Calculated properties

DFT-r2SCAN gives ScMnNiP2 (space group I-4m2) an electrons per atom (filled shells, P 3p) of 3.8 and a band centre from the Fermi level (filled shells, P 3p) of -5.39 eV.
DFT-r2SCAN gives K2Tl2PtO6 (space group C2/m) a calculated band gap of 1.49 eV.
DFT-r2SCAN predicts that CuPt2La (space group R-3m, No. 166) has a mean Bader charge (La) of 1.68 e, a mean Bader charge (Pt) of -0.93 e and a mean Bader charge (Cu) of 0.17 e.
DFT-r2SCAN predicts that VTiLa2N5 (space group Cmc21, No. 36) has a shear modulus of 63.2 GPa, a Young's modulus of 165 GPa, a Poisson ratio of 0.31, a density of 6.04 g/cm³, a hydrostatic bulk modulus of 139 GPa and a universal anisotropy index of 0.79.
DFT-r2SCAN gives Hf3Rh5 (space group Cmmm) a colour CIELAB (L*) of 76, a colour CIELAB (a*) of 1, a colour CIELAB (b*) of 3 and a colour CIELAB (C*) of 3.
r2SCAN+SOC gives MoHfMgO6 (space group P42nm, No. 102) a valence spin splitting of 0.00 meV and a conduction spin splitting of 10 meV.
r2SCAN+rVV10 shifted to the HSE06 gap predicts that KInO (space group C2/m) has a calculated onset above band gap of 1.11 eV, an onset of direct absorption at 10 per μm of 2.37 eV, a direct absorption at 589 nm of 3.0 per μm and an efficiency of an ideal solar cell 0.5 μm thick by direct absorption of 12.4 %.
r2SCAN+U gives red bronze Mo3KO9 a hole mass (along b) of 0.34 m_e and a hole mass (along c) of 4.8 m_e.
r2SCAN shifted to the HSE06 gap predicts that MgBiO3 (space group P21/c, No. 14) has a refractive index at long wavelengths of 2.29, an electronic permittivity of 5.25, a refractive index at 589 nm of 2.51, a birefringence at long wavelengths of 0.159, a birefringence at 589 nm of 0.293 and an onset of direct absorption at 1 per μm of 2.74 eV.
r2SCAN+rVV10 predicts that La6AsP2Se3 (space group C2/m, No. 12) has a volume of 28.2 Å³/atom.
DFT-r2SCAN gives Ag5Y4Ca (space group P4/mmm, No. 123) a plasma frequency of 4.41 eV, a rms Fermi velocity of 5.52 ×10⁵ m/s, a resistivity times mean free path of 14.5 ×10⁻¹⁶ Ω m², a lowest plasma frequency of 3.79 eV, a highest plasma frequency of 4.69 eV and a resistivity times mean free path along best axis of 12.9 ×10⁻¹⁶ Ω m².
r2SCAN+U predicts that Ni2MgO4 (space group Pnma, No. 62) has a net magnetic moment of 0.29 μB/atom.
DFT-r2SCAN gives Ni2AmGeP (space group I4mm, No. 107) a states at the Fermi level per eV per atom of its element (Am 6d) of 0.48, a states at the Fermi level per eV per atom of its element (Am 5f) of 1.03, a states at the Fermi level per eV per atom of its element (Ni 3d) of 0.64, a states at the Fermi level per eV per atom of its element (Ge 4s) of 0.042, a states at the Fermi level per eV per atom of its element (Ge 4p) of 0.31 and a states at the Fermi level per eV per atom of its element (P 3p) of 0.23.
DFT-HSE06 gives Sc2TiVO6 (space group R3) a sizes of the largest moments within atomic spheres (V) of 2.11 μB.
DFT-r2SCAN predicts that CdTh2N2Se2 (space group P42/nmc) has a mean electron effective mass of 0.29 m_e.
DFT-r2SCAN predicts that SnPd5Sb (space group P4/mmm, No. 123) has a plasma frequency of 4.40 eV, a rms Fermi velocity of 5.84 ×10⁵ m/s, a resistivity times mean free path of 15.8 ×10⁻¹⁶ Ω m², a lowest plasma frequency of 4.17 eV, a highest plasma frequency of 4.83 eV and a resistivity times mean free path along best axis of 14.0 ×10⁻¹⁶ Ω m².